First-principles data

r2SCAN+rVV10 run on hexagonal C (0001)/tetragonal GeO2 (110) interface, coincidence cell 3 (remark: this method failed a lab check: work of separation) finished: W_sep = 0.374 J m-2
r2SCAN meta-GGA run on orthorhombic Ag4Cd3Sn [Pmma] finished: magnetic moment per atom = 0.00 μB per atom
r2SCAN+rVV10 run on R-3 La4Ti3O12(0001) on P42/mnm MgF2(101), fit 2 finished: W_sep = 0.845 J m-2, shortest nearest-neighbor distance across the interface = 2.10 angstrom, interface dipole = -1.11 eV
HSE06 + SOC run on ZnSe0.625Te0.375/CdS0.6875Se0.1875Te0.125 on InP(001) finished: ΔEc (CdS0.6875Se0.1875Te0.125 relative to ZnSe0.625Te0.375) = -0.844 eV, ΔEv (ZnSe0.625Te0.375 relative to CdS0.6875Se0.1875Te0.125) = 0.524 eV, calculated band gap of ZnSe0.625Te0.375 = 1.84 eV, calculated band gap of CdS0.6875Se0.1875Te0.125 = 1.52 eV
r2SCAN+rVV10 with HSE06 band edges run on hexagonal K3Bi (0001) grown on cubic Tl2PtCl6 (111) finished: ΔEv (K3Bi relative to Tl2PtCl6) = 2.33 eV, ΔEc (K3Bi relative to Tl2PtCl6) = -0.0560 eV
r2SCAN meta-GGA run on Mg0.9Zr0.1O1.1/4H-SiC interface (remark: a learned potential made the glass) finished: dielectric film density = 3.23 g/cm3, relative permittivity of the insulating film at optical frequencies = 3.06
r2SCAN+rVV10 run on orthorhombic Nb3B4 (001)/orthorhombic LaScO3 (001) interface (remark: this method failed a lab check: work of separation) finished: W_sep = 2.45 J m-2
r2SCAN+rVV10 run on Ia-3 Sc2O3(110) on Fm-3m SrTe(100), fit 2 finished: W_sep = 0.893 J m-2, shortest nearest-neighbor distance across the interface = 2.58 angstrom, interface dipole = -0.984 eV
r2SCAN+rVV10 run on face-centered cubic Au (110)/cubic ZrO2 (110) interface finished: shortest nearest-neighbor distance across the interface = 2.29 angstrom, interface dipole = 1.35 eV
HSE06 + SOC run on In0.0625Al0.9375As0.875Sb0.125/GaAs heterojunction on GaAs(001) finished: ΔEc (GaAs relative to In0.0625Al0.9375As0.875Sb0.125) = -0.0552 eV, ΔEv (In0.0625Al0.9375As0.875Sb0.125 relative to GaAs) = -0.221 eV, calculated band gap of In0.0625Al0.9375As0.875Sb0.125 = 1.58 eV, calculated band gap of GaAs = 1.30 eV
r2SCAN+rVV10 with HSE06 band edges run on face-centered cubic Al (100) deposited on wurtzite-derived Mg2PN3 (100) (remark: this method failed a lab check: a barrier's change between two metals on one substrate) finished: Schottky barrier Φn = 2.59 eV, Schottky barrier Φp = 2.56 eV
r2SCAN+rVV10 with HSE06 band edges run on P213 CoSi(110) on P21/c As2Se3(010) (remark: this method failed a lab check: a barrier's change between two metals on one substrate) finished: Schottky barrier Φn = 1.56 eV, Schottky barrier Φp = 0.406 eV
r2SCAN+rVV10 with HSE06 band edges run on Fm-3m Pt(111) on P63/m Sr3GaN3(0001) (remark: this method failed a lab check: a barrier's change between two metals on one substrate) finished: Schottky barrier Φn = -0.0323 eV, Schottky barrier Φp = 1.45 eV
r2SCAN+rVV10 with HSE06 band edges run on orthorhombic Pd3Te2 (010) deposited on cubic La2O3 (110) (remark: this method failed a lab check: a barrier's change between two metals on one substrate) finished: Schottky barrier Φn = 2.46 eV, Schottky barrier Φp = 2.45 eV
r2SCAN+rVV10 run on F-43m InAs(110) on Ia-3 Dy2O3(110) finished: W_sep = 0.674 J m-2, shortest nearest-neighbor distance across the interface = 2.18 angstrom, interface dipole = 1.70 eV
r2SCAN+rVV10 run on tetragonal Sn (100)/rhombohedral ZnSnF6 (01-12) interface finished: shortest nearest-neighbor distance across the interface = 2.59 angstrom, interface dipole = -1.61 eV
r2SCAN meta-GGA run on V3Ge contact to Ge (111) finished: interfacial energy γ = 1.02 J m-2
r2SCAN+rVV10 run on orthorhombic Cu3Sn (100)/cubic BaMoO3 (111) interface finished: W_sep = 2.13 J m-2, shortest nearest-neighbor distance across the interface = 2.59 angstrom, contact potential difference Φ(Cu3Sn) − Φ(BaMoO3) = 0.680 eV
r2SCAN+rVV10 run on rhombohedral CdCN2 (01-12)/cubic perovskite SrMnO3 (100) interface finished: W_sep = 1.37 J m-2, shortest nearest-neighbor distance across the interface = 2.04 angstrom, interface dipole = -1.74 eV
HSE06 + SOC run on MgSe0.8125Te0.1875/Zn0.625Mg0.375Se heterojunction on InP(001) finished: ΔEc (Zn0.625Mg0.375Se relative to MgSe0.8125Te0.1875) = -0.374 eV, ΔEv (MgSe0.8125Te0.1875 relative to Zn0.625Mg0.375Se) = 0.0285 eV, calculated band gap of MgSe0.8125Te0.1875 = 2.87 eV, calculated band gap of Zn0.625Mg0.375Se = 2.52 eV
r2SCAN meta-GGA run on anti-K2NiF4-type As2Ca4O finished: bulk modulus K = 62 GPa
r2SCAN+rVV10 with HSE06 band edges run on cubic GaSb (100) grown on cubic Th3P4 (100), coincidence cell 2 finished: ΔEv (GaSb relative to Th3P4) = 0.320 eV, ΔEc (GaSb relative to Th3P4) = 0.388 eV
r2SCAN+rVV10 with HSE06 band edges run on Rh (111) on a berlinite-structured GaPO4 (01−12) substrate finished: Schottky barrier Φn = 2.49 eV
r2SCAN+rVV10 run on HfO2 (010) (Pbca)/hexagonal CdSe (11-20) interface finished: W_sep = 0.957 J m-2, shortest nearest-neighbor distance across the interface = 2.21 angstrom, interface dipole = 0.203 eV